Calculated properties

Ag3ZrTe4 in No. 215; r2SCAN+rVV10; bulk modulus: 20 GPa